First-principles data

compound & symmetry & case & method & result \\
\hline
TaZrSr2O6(0 0 1) surface & C2/m & top layer a half-occupied layer of Ta, then 2 O & r2SCAN & outward relaxation of surface Ta atoms relative to the slab center -0.58 Å \\
InAlAs2 & R3m & interstitial As, in the growth that favours it most & r²SCAN+rVV10 with HSE06 band edges & E_form (E_F at midgap) 2.74 eV \\